Calculated properties

## Si substituting for Hf at the (100) twin boundary in monoclinic HfO2, most stable site, charge 0, one solute atom per 1.10 nm²
r²SCAN results
shortest Si-O distance from the solute: 1.64 Å
Bader charge of the Si solute: 3.28 e
Voronoi volume of the Si solute: 7.5 Å³